Computed values

r²SCAN predicts that a neutral Y vacancy (V_Y) in CuMg4Y (space group Cmmm, #65) (site 4g at 0.3 0 0, Y-rich) has a defect formation energy without geometry optimisation of 3.11 eV.